Calculated properties

Experiment gives Co (Fm-3m) a mean surface energy of 2.282 J/m² (high temperature, near melting point). When the Co(10-10) surface (P63/mmc) (terrace terminated by a closely spaced double layer, without reconstruction) is calculated with DFT (PBEsol) (remark: not checked against measurements), the surface energy per unit area is 2.69 J/m^2.
When a free-standing (110) slab of monoclinic (P21/c) Hf0.5Zr0.5O2 with 8 cation layers (alternating Hf and Zr planes, 3 HCl adsorbed per 38 Å² cell on each surface) is calculated with r2SCAN+rVV10 (remark: not checked against measurements), the surface energy per unit area (mean of both faces, relative to the crystal and free HCl at 0 K) is -0.24 J/m^2, the E_rel w.r.t. monoclinic P21/c bulk and HCl(g) at 0 K is -70.6 meV per cation, the energy of the parent bulk crystal relative to the bulk monoclinic (P21/c) phase is 0.4 meV per cation and the adsorption energy per HCl relative to the bare film (negative if favorable) is -1.623 eV.
When a (0001) slab in vacuum with 2 cation layers cleaved from bulk wurtzite AlN (space group P6_3mc) (OH⁻/H⁺ adsorbed on the positive/negative polar surface, 3 of each per 2×2 supercell of area 33 Å²) is calculated with r2SCAN on r2SCAN+rVV10 geometries (remark: not checked against measurements; it may have no barrier to the lower form; only metastable), the surface energy per unit area (mean of both faces, relative to the crystal and free H2O at 0 K) is 0.05 J/m^2 and the ΔE vs. bulk WZ (P63mc) + free H2O at 0 K is 25.3 meV per cation.
We ran LDA on r2SCAN+rVV10 geometries on an isolated slab with 8 metal-atom layers built from bulk P42/nmc ZrO2 in the (100) orientation (indexed with a = 3.6 Å, b = 3.6 Å, c = 5.2 Å, 2 × (O → 2 F) per 37 Å² surface cell on each side) (remark: not checked against measurements; it may have no barrier to the lower form; only metastable) and found that its surface energy per unit area (mean of both faces, relative to the crystal and free HF and H2O at 0 K) is -0.38 J/m^2, its energy measured from bulk monoclinic (P21/c) and reservoirs of free HF and H2O at 0 K is -57.2 meV per cation and its abs(E_vac(top face) − E_vac(bottom face)) is 0.00 eV.
We ran PBEsol on r2SCAN+rVV10 geometries on a free-standing (100) film of 8 cation layers cut from rock salt (Fm-3m) MgO (2×2 cell, with 4 HF taken up on each face per 35 Å² cell) (remark: not checked against measurements) and found that its surface energy per unit area (mean of both faces, relative to the crystal and free HF at 0 K) is -1.74 J/m^2, its energy relative to the bulk rock salt (Fm-3m) phase and free HF at 0 K is -238.0 meV per cation and its adsorption energy per HF relative to the bare film (negative if favorable) is -1.500 eV.
We ran one-shot HSE06 on r2SCAN+rVV10 orbitals and geometries on a free-standing GeO2(101) thin film (rutile, P42/mnm, 6 cation layers) (2×1 slab model with a 46 Å² cross section, 6 H2O added to each of its two faces) (remark: the same calculation in r2SCAN+rVV10 missed its lab check) and found that its surface energy per unit area (mean of both faces, relative to the crystal and free H2O at 0 K) is -0.61 J/m^2 and its adsorption energy per H2O relative to the bare film (negative if favorable) is -1.067 eV.
We ran LDA on r2SCAN+rVV10 geometries on a free-standing (211) slab of antipolar orthorhombic (Pbca) HfO2 with 5 cation layers (Miller indices referred to a 10.0 × 5.2 × 5.0 Å cell, under +3% biaxial strain, clean surfaces) (remark: not checked against measurements; it may have no barrier to the lower form; only metastable) and found that its surface energy per unit area (mean of both faces, relative to the equally strained crystal) is 1.58 J/m^2, its energy difference ΔE relative to the undeformed monoclinic (P21/c) bulk crystal is 604.7 meV per cation and its abs(E_vac(top face) − E_vac(bottom face)) is 0.62 eV.
We ran r2SCAN+rVV10 on a self-supporting (100)-cut sheet of tetragonal anatase (I41/amd) TiO2 made up of 8 layers of cations (2×1 slab model with a 72 Å² cross section, 4 NH3 added to each of its two faces) (remark: not checked against measurements) and found that its surface energy per unit area (mean of both faces, relative to the crystal and free NH3 at 0 K) is 0.18 J/m^2.
We ran PBEsol on r2SCAN+rVV10 geometries on an unsupported (010) nanosheet of 7 cation layers taken from the θ polymorph of Al2O3 (C2/m) (pristine surface, indexed using lattice parameters 11.8, 2.9 and 5.6 Å) (remark: not checked against measurements) and found that its surface energy per unit area (mean of both faces) is 1.78 J/m^2 and its energy relative to the bulk α (corundum, R-3c) phase is 603.8 meV per cation.
When an isolated (01-11)-oriented La2O3 film with 6 cation layers, taken from the hexagonal P-3m1 structure (3 O removed per face with 2 F added for each, per 55 Å² cell, 2×1 periodicity, orientation indexed to a = 3.9 Å, b = 3.9 Å, c = 6.1 Å) is calculated with PBEsol on r2SCAN+rVV10 geometries (remark: not checked against measurements), the surface energy per unit area (mean of both faces, relative to the crystal and free HF and H2O at 0 K) is -1.49 J/m^2, the energy relative to the bulk hexagonal (P-3m1) phase and free HF and H2O at 0 K is -425.2 meV per cation, the ΔE per O → 2 F exchange vs. the bare slab (HF in, H2O out, negative if favorable) is -2.521 eV and the abs(E_vac(top face) − E_vac(bottom face)) is 0.00 eV.
In experiments on W (Im-3m), the mean surface energy is 2.8 J/m² (solid-vapor surface). We ran LDA on rescaled PBEsol geometries on the W(211) surface (Im-3m) (reconstruction not included) (remark: not checked against measurements) and found that its surface energy per unit area is 3.86 J/m^2.